Simulation summary

[HSE06 on r2SCAN+rVV10 geometries] zinc blende Ga₀.₇₅Sc₀.₂₅N doped with 8.33% B on the cation sites, unstressed, disorder represented by a single Ga₃₂Sc₁₂B₄N₄₈ quasirandom cell (remark: this method missed its lab check): calculated band-gap energy (counting any defect levels) = 3.05 eV
[ωB97M-V//ωB97X-D3(BJ)] gas-phase dissociative ionization e⁻ + ZnEt2(thf) → ZnEt(thf)⁺ + C2H5 + 2 e⁻, thf: tetrahydrofuran (remark: not checked against measurements): thermochemical threshold at 0 K = 7.78 eV
[PBEsol on rescaled r2SCAN geometries] ScAl₃ [Pm3̄m, #221], unsupported nanowire of diameter 2.16 nm with its axis along [100], made, 88 atoms per unit cell, composition Al₆₆Sc₂₂, T = 300 K, transport along the wire axis (remark: not checked against measurements; the k-mesh may miscount a channel): ballistic Landauer conductance at μ − E_F = -0.2 eV = 21.0 G₀, ballistic Landauer conductance at μ − E_F = -0.1 eV = 17.7 G₀, ballistic Landauer conductance at μ − E_F = +0.1 eV = 19.0 G₀, ballistic Landauer conductance at μ − E_F = +0.2 eV = 18.5 G₀
[LAK on r2SCAN geometries] amorphous 5:1:3 indium-gallium-zinc oxide, Zn atom (neighbours O at 1.91, 1.98, 1.99 and 2.32 Å; nearest metal Ga at 2.91 Å; 4.74 Å from the defect) at an O vacancy holding one H (charge 0; as H on metal; the missing O was bonded to 2 In, 1 Ga and 1 Zn; nearest metals In at 2.0 Å, In at 2.0 Å, In at 2.6 Å, In at 3.3 Å and Ga at 3.5 Å) (remark: a learned potential made the glass; the structure isn't a minimum in HSE06; it may ionize in a larger cell; this form is never the stable one in HSE06): site-projected s spin magnetisation (PAW sphere) = 0.009 electrons, p-electron spin moment of the atom within its PAW sphere = 0.004 electrons, spin-up minus spin-down d occupation in the atom's PAW sphere = -0.001 electrons
[transition-state theory with Eckart tunneling on PW6B95-D3(BJ)//ωB97X-D3(BJ)] the gas-phase reaction Hf(CH3O)3Cp + SiF(OH)(OSiH3)2 → Hf(OSiF(OSiH3)2)(CH3O)2Cp + CH3OH, second reactant: a molecular model of a silanol beside a fluoride; surface modeled: silica (remark: not checked against measurements; overstated, as the saddle lies below the reactants): log10 k_HPL at 100 °C (k in cm³/molecule/s) = -12.7, log10 k_HPL at 200 °C (k in cm³/molecule/s) = -14.0, log10 k_HPL at 300 °C (k in cm³/molecule/s) = -14.7, log10 k_HPL at 400 °C (k in cm³/molecule/s) = -15.3
[r2SCAN+rVV10] Al-substituted m-phase Hf₀.₅Zr₀.₅O₂ (P21/c) with an Al cation fraction of 12.5% and a compensating O-vacancy fraction of 3.12%, unstressed, disorder represented by a single Hf₁₄Zr₁₄Al₄O₆₂ quasirandom cell: mass density = 7.499 g/cm^3, effective polar phonon wavenumber = 343 cm-1
[r2SCAN-D4//ωB97X-D3(BJ)] gas-phase ion-pair formation e⁻ + Rh(allyl) → Rh⁺ + allyl⁻ + e⁻ (remark: not checked against measurements; an atom's spin-orbit lowering may be too small): thermochemical threshold at 0 K = 10.36 eV
[harmonic transition-state theory on RPBE//rev-vdW-DF2] reaction Ru(Me-amd)2(CO)2* → Ru(CH3NC(CH3)NCH2)(Me-amd)(CO)2* + H* on Ru(0001), Me-amd: N,N'-dimethylacetamidinate: log10 k_fwd (s⁻¹) at 200 °C = 8.0, log10 k_fwd (s⁻¹) at 300 °C = 9.0, log10 k_fwd (s⁻¹) at 400 °C = 9.7, log10 of the reverse rate coefficient in s⁻¹ per surface site at 300 °C, for unit coverages of the reacting species = 0.7, log10 of the reactive uptake coefficient per gas-surface collision at T = 300 °C = -13.3